TeO2 in C2/c, strained +3% in shear between [100] and [010] by r2SCAN+D3(BJ) → electron effective mass m* 0.49 m₀
MgHg2Te3 in P-3m1, with the lattice vectors of CdHg2Te3 by r²SCAN → near-Fermi-level density of states (DOS, window half-width ≈ 0.2 eV) 0.527 states/eV per atom
beta-SnS, ε_biax = +2% in the (010) plane by mBJ → orientationally averaged effective hole mass (harmonic average) 0.186 m₀; vs experiment: unstrained SnS (orthorhombic, Pnma): hole mass = 0.95 m_e (density-of-states)
SrTiP2O8 in P-3m1 by HSE06 → electron effective mass m* 1.14 m₀
SrO2 in Pnma, ε_biax = -0.8% in the (001) plane by HSE06 → R at 589 nm 6.340 %, refractive index n (λ = 589 nm) 1.673, extinction coefficient at 589 nm 0.000, refractive index n (λ = 193 nm) 1.845, extinction coefficient at 193 nm 0.155
PtNiAl2 in Fm-3m by SevenNet-0 (machine-learned potential) (remark: without LO-TO splitting) → highest optical phonon frequency at Γ 206 cm-1
CSe2 in P42/mnm, at a pressure of 2 GPa, P41212 starting geometry by HSE06+D3 → crystallographic density Dx 3.517 g/cm^3, average distance from each atom to its closest neighbor 1.683 Å, shortest C–X distance (X any atom) 1.683 Å
Ni4SnSi3 in Cmm2, with the lattice vectors of Ni4GeSi3 by OFR2 → near-Fermi-level density of states (DOS, window half-width ≈ 0.2 eV) 0.280 states/eV per atom
Ag2CaSiSSe3 in Cm by PBEsol → crystallographic density Dx 4.711 g/cm^3, average distance from each atom to its closest neighbor 2.344 Å, unit cell dimension a 9.000 Å, unit-cell parameter b 8.656 Å, c-axis lattice parameter 6.704 Å, conventional unit cell angle β 131.7 °
In2Pb in Fm-3m by PBEsol → mean Fermi velocity ⟨vF⟩ 7.733 10⁵ m/s, single-crystal elastic constant C11 37.85 GPa, single-crystal elastic constant C12 38.05 GPa, single-crystal elastic constant C44 1.28 GPa
ScNbRuIn in P4mm by PBEsol → atomic volume 18.2 Å³/atom
W2SeTe3 in Pm, +2.25% biaxial strain in the (001) plane by r2SCAN+D3(BJ) → near-Fermi-level density of states (DOS, window half-width ≈ 0.2 eV) 0.196 states/eV per atom, strain energy 13.91 meV/atom, mean in-plane stress (negative in compression) 3.731 GPa
calcite-type AlBO3 by HSE06 → optical absorption threshold at 10 per micron 9.251 eV, R at 589 nm 6.375 %, refractive index n (λ = 589 nm) 1.675, extinction coefficient at 589 nm 0.000
full-Heusler MnPd2Sb by LDA → theoretical VBM–CBM gap 0.00 eV
TaMn2Ga in P4/mmm, (001) biaxial strain, ε∥ = +3.6%, ε⊥ = 0 by vdW-DF-cx → near-Fermi-level density of states (DOS, window half-width ≈ 0.2 eV) 0.729 states/eV per atom, mean Fermi velocity ⟨vF⟩ 2.208 10⁵ m/s, spin polarization around the Fermi energy -69.36 %, largest single-site spin moment (m_max) 1.295 Bohr magnetons
Nb2MnIn in P4/mmm, ε_biax = -1.5% in the (001) plane by LDA → near-Fermi-level density of states (DOS, window half-width ≈ 0.2 eV) 0.783 states/eV per atom, mean Fermi velocity ⟨vF⟩ 3.286 10⁵ m/s